At the GGA-PBEsol level, hexagonal Li<sub>2</sub>Pd [P6/mmm, No. 191] (remark: not checked against measurements; the phonons aren't converged; the lattice has imaginary phonons at 295 K in one or more functionals) shows a ρλ along the a axis at constant λ of 20.3 ×10⁻¹⁶ Ω m², a ρλ along the c axis at constant λ of 7.19 ×10⁻¹⁶ Ω m² and a ρλ averaged over directions at constant λ of 12.6 ×10⁻¹⁶ Ω m².